| formula | space group | case | functional | remark | result |
|---|---|---|---|---|---|
| calcium thioaluminate (CaAl2S4) | Fddd, orthorhombic | (011) facet | DFT (r2SCAN) | - | specific surface energy 0.47 J/m² |
| CsCl-type ScPd | - | - | r2SCAN, from the Fermi surface | - | ⟨ωp⟩ 6.82 eV |
| double perovskite strontium yttrium niobate | - | - | an independent-particle absorption spectrum (r2SCAN, shifted to HSE06's gap) | - | theoretical absorption onset relative to the band gap 0.20 eV; birefringence at 589 nm 0.010; n(589 nm) 2.05 |
| As2 Ca1 Sr2(011) slab | Ibam, orthorhombic | - | r2SCAN+rVV10 | - | specific surface energy 0.77 J/m² |
| Tb2Hf2O5Se2 | I4/mmm | - | DFT (r2SCAN) | - | mean atomic volume 17.2 Å³ per atom |
| La4 Sb1 Te2 | I-42d, tetragonal | - | r2SCAN+rVV10 | - | formation enthalpy -1.49 eV per atom |
| Nb2Pd3Se8 | Pbam | - | strained cells' stresses (r2SCAN) | - | longitudinal elastic constant cl (input to AMSET) 48 GPa |
| Cd1 Mg2 O3(001) slab | Immm, orthorhombic | - | r2SCAN+rVV10 | - | valence band maximum below the vacuum level 5.00 eV |
| Al4 Ca1 Cu1(041) slab | Cmcm, orthorhombic | - | r2SCAN+rVV10 | - | specific surface energy 1.18 J/m² |
| Ac4Ir6O19 | I23 | - | DFT (r2SCAN) | - | mean atomic volume 13.4 Å³ per atom |
| O5 Sc2 Zn2 | R3m, rhombohedral | - | hybrid DFT (HSE06) | without LO-TO splitting | top zone-centre optical mode 686 cm-1 |
| Ti3NbC4 | Cmmm | - | DFT (r2SCAN) | - | width of the hyperbolic energy window 0.00 eV; CIELAB chroma 2; CIE 1976 lightness (L*) 73; CIE a* 0.00; b* color value (+ yellow, − blue) -2; smallest principal value of ħω_p 5.14 eV |
| Rb1 S2 Sc1 | P63/mmc, hexagonal | - | Boltzmann equation in r2SCAN | - | relative coherence contribution to the lattice thermal conductivity at 300 K (BTE, r2SCAN) 3.00 %; lattice thermal conductivity anisotropy ratio κ_max/κ_min at 300 K (BTE, r2SCAN) 1.48; lattice thermal conductivity along the least conductive direction at 300 K (BTE, r2SCAN) 3.40 W m-1 K-1; r2SCAN BTE mode-averaged phonon linewidth normalized by frequency at 300 K 1.90 %; r2SCAN direction-averaged lattice thermal conductivity κL at 300 K 4.49 W m-1 K-1 |
| Mg3MnTe4 | I-42m | - | DFT (r2SCAN) | - | bulk modulus K 38 GPa |
| Na2In2GeSe6 | Cc | - | r2SCAN+rVV10 | - | lowest optic-mode frequency ω_opt,min 26 cm-1; highest phonon frequency at Γ with the non-analytical term correction 306 cm-1 |
| Sr4SeS3 | C2/m | - | Boltzmann equation in r2SCAN | - | relative coherence contribution to the lattice thermal conductivity at 300 K (BTE, r2SCAN) 2.28 %; lattice thermal conductivity anisotropy ratio κ_max/κ_min at 300 K (BTE, r2SCAN) 1.23; lattice thermal conductivity along the least conductive direction at 300 K (BTE, r2SCAN) 5.81 W m-1 K-1; r2SCAN BTE mode-averaged phonon linewidth normalized by frequency at 300 K 1.16 %; r2SCAN direction-averaged lattice thermal conductivity κL at 300 K 6.52 W m-1 K-1 |
| Ge1 Rh4 Zn3 | P4/mmm, tetragonal | - | DFT (r2SCAN) | - | r2SCAN full-QHA average linear CTE at 300 K 11.7 ppm/°C; degree of cancellation of the positive thermal expansivity contribution by negative-γ phonon modes at T = 300 K (r2SCAN meta-GGA) 0.00 % |
| Mg2 S3 Zn1 | Cc, monoclinic | - | strained cells' stresses (r2SCAN+rVV10) | - | longitudinal elastic constant cl (input to AMSET) 99 GPa |
| Cu1 O2 Tm1 | R-3m, rhombohedral | - | hybrid DFT (HSE06) | - | mean atomic volume 14.7 Å³ per atom |
| Co1 Cu2 Sc8 | C2/m, monoclinic | - | DFT (r2SCAN) | - | shear modulus μ 37 GPa; Young's modulus E 95 GPa |
| Se4 Sn1 Zr1 | P-3m1, trigonal | temperature: 300 | r2SCAN+rVV10 | - | κL,c(300 K) from DFT (r2SCAN) + phonon BTE 1.29 W m-1 K-1 |
| Al1 Ca2 Fe1 O3 P1 | P4/nmm, tetragonal | - | DFT (r2SCAN) | - | mean atomic volume 12.8 Å³ per atom |
| Cr1 N5 Ti4 | I4/m, tetragonal | - | DFT (r2SCAN) | - | formation enthalpy -1.70 eV per atom |
| Al1 La2 Mg3 | R-3m, rhombohedral | - | DFT (r2SCAN) | - | r2SCAN electron-phonon resistivity at 300 K in the lowest-resistivity direction, including any SOC correction 26.42 uOhm cm |